Computed values

We ran DFT (r2SCAN) on BeHfTe (space group Cmcm) and found that its shear modulus is 30 GPa and its Young's modulus is 72 GPa. When RbBiZnTe3 (space group Cmcm, no. 63) is calculated with r2SCAN+rVV10, the shear modulus is 14 GPa and the Young's modulus is 35 GPa. When Na5Ge2 (space group R-3m, no. 166) is calculated with r2SCAN+rVV10, the shear modulus is 13 GPa and the Young's modulus is 32 GPa. We ran r2SCAN+U on Sr2Pb2CuFeO6 (space group Pnc2, no. 30) and found that its shear modulus is 35 GPa and its Young's modulus is 92 GPa.